DFT results

TaIr2Cu [P4/mmm], neutral Ta-on-Cu antisite, 32-atom cell, from the pure elements by r²SCAN => energy of formation -0.02 eV
ZrTiN [C2/m, no. 12], neutral missing zirconium atom, 36-atom supercell, referenced to the pure elements by PET-MAD-S 1.6 (machine-learned potential) => energy of formation 3.53 eV
Be4CdZn3Te8 [P3m1, no. 156], neutral missing beryllium atom (site 2 of 4), 48-atom supercell, referenced to the pure elements by r²SCAN => energy of formation 2.16 eV
In7GaP6As2 [Pm, no. 6], neutral indium-on-phosphorus antisite defect (site 4 of 6), 32-atom supercell, referenced to the pure elements by r²SCAN (remark: doubtful) => energy of formation 2.34 eV
Ta2RuFe3 [P63/mmc, no. 194], neutral ruthenium-on-iron antisite defect, 36-atom supercell, referenced to the pure elements by r2SCAN+rVV10 (remark: doubtful: it includes the strain energy of another functional's geometry) => energy of formation -0.25 eV
MgZnMo2N4 [P-3m1, no. 164], neutral missing molybdenum atom, 32-atom supercell, referenced to the pure elements by HSE06 (remark: doubtful: it includes the strain energy of another functional's geometry) => energy of formation 7.57 eV
PtAu2Zn [I-4m2, no. 119], neutral missing gold atom (site 1 of 2), 32-atom supercell, referenced to the pure elements by PET-OMat-S (machine-learned potential) => energy of formation 0.78 eV
Pd2AgSe4 [Fd-3m], neutral Ag-on-Pd antisite, 56-atom cell, from the pure elements by r²SCAN => energy of formation 1.09 eV
In7GaP5As3 [P3m1, no. 156], neutral missing indium atom (site 2 of 7), 48-atom supercell, referenced to the pure elements by SevenNet-l3i5 (machine-learned potential) => energy of formation 2.31 eV
TaCo4Cu [F-43m, no. 216], neutral copper-on-cobalt antisite defect, 24-atom supercell, referenced to the pure elements by HSE06 (remark: doubtful: it includes the strain energy of another functional's geometry) => energy of formation 0.28 eV
Y2HfN3 [I4/mmm], neutral Hf vacancy, 30-atom cell, from the pure elements by HSE06 (remark: doubtful: it includes the strain energy of another functional's geometry) => energy of formation 2.94 eV
Cd2HgSe3 [Cm], neutral Cu interstitial, 30-atom cell, from the pure elements by HSE06 (remark: doubtful: it includes the strain energy of another functional's geometry) => energy of formation 1.52 eV
Rb4NiO4 [C2/m, no. 12], neutral missing rubidium atom (4-fold site), 36-atom supercell, referenced to the pure elements by r²SCAN (remark: doubtful: it includes the strain energy of another functional's geometry) => energy of formation 2.16 eV
NaLaTi2O6 [R3, no. 146], neutral titanium-on-sodium antisite defect, 40-atom supercell, referenced to the pure elements by LDA (remark: doubtful: it includes the strain energy of another functional's geometry) => energy of formation 0.23 eV
SrAg4In8 [C2/m, no. 12], neutral indium-on-silver antisite defect, 26-atom supercell, referenced to the pure elements by HSE06 (remark: doubtful: it includes the strain energy of another functional's geometry) => energy of formation 0.65 eV
CsFe2S3 [C2/m, no. 12], neutral missing iron atom, 24-atom supercell, referenced to the pure elements by PET-OMat-S+D3(BJ) (machine-learned potential) => energy of formation 1.66 eV
La2IrIn8 [P4/mmm, no. 123], neutral indium-on-lanthanum antisite defect, 33-atom supercell, referenced to the pure elements by HSE06 (remark: doubtful: it includes the strain energy of another functional's geometry) => energy of formation 3.23 eV
Cu9Zn2Ge [P4/mmm, no. 123], neutral zinc-on-germanium antisite defect, 48-atom supercell, referenced to the pure elements by MS-B86bl (remark: doubtful: it includes the strain energy of another functional's geometry) => energy of formation -0.10 eV
Ga5AlN3Sb3 [Cm, no. 8], neutral oxygen interstitial, 36-atom supercell, referenced to the pure elements by HSE06 => energy of formation -2.49 eV
YSc5InN7 [Cm, no. 8], neutral missing scandium atom (site 4 of 5), 28-atom supercell, referenced to the pure elements by LDA (remark: doubtful: it includes the strain energy of another functional's geometry) => energy of formation 9.82 eV
Mg3HfPd4 [I4/mmm, no. 139], neutral missing hafnium atom, 32-atom supercell, referenced to the pure elements by MACE-MPA-0 (machine-learned potential) => energy of formation 2.16 eV
ScHfAg4 [P4/mmm], neutral Ag-on-Sc antisite, 24-atom cell, from the pure elements by HSE06 (remark: doubtful: it includes the strain energy of another functional's geometry) => energy of formation 1.73 eV
Cr2NbMoN4 [P3m1], neutral Cr vacancy (site 2 of 2), 32-atom cell, from the pure elements by vdW-DF2 (remark: doubtful: it includes the strain energy of another functional's geometry) => energy of formation 0.09 eV
Ta3As [P1, no. 1], neutral carbon interstitial, arsenic-rich, 32 atoms/cell by PBEsol => energy of formation 0.61 eV
HfGe3Si2N8 [R3m, no. 160], neutral missing silicon atom (6-fold site), 28-atom supercell, referenced to the pure elements by LDA (remark: doubtful: it includes the strain energy of another functional's geometry) => energy of formation 10.36 eV
UPS [P4/nmm, no. 129], neutral missing uranium atom, 24-atom supercell, referenced to the pure elements by PBEsol => energy of formation 2.84 eV
Ti2Ni3Cu [P-3m1, no. 164], neutral nickel-on-titanium antisite defect, 36-atom supercell, referenced to the pure elements by PBEsol (remark: doubtful: a reported test of magnetic order or of stability may not show what is said of it) => energy of formation 0.06 eV
Hf5Zr3C8 [P3m1], neutral C vacancy (site 8 of 8), 48-atom cell, from the pure elements by PBEsol => energy of formation 0.96 eV
Na2HOBr [P21/m, no. 11], neutral missing bromine atom, 30-atom supercell, referenced to the pure elements by r²SCAN => energy of formation 4.44 eV
Mg2Ni3In [P63/mmc], neutral Mg-on-In antisite, 36-atom cell, from the pure elements by PBEsol => energy of formation 0.35 eV
WMo2Ru5 [Fmm2, no. 42], neutral missing tungsten atom, 32-atom supercell, referenced to the pure elements by PBEsol => energy of formation 3.33 eV
Ti3MnPt12 [P4/mmm, no. 123], neutral missing platinum atom (site 3 of 5), 32-atom supercell, referenced to the pure elements by GAM (remark: doubtful: it includes the strain energy of another functional's geometry) => energy of formation 2.29 eV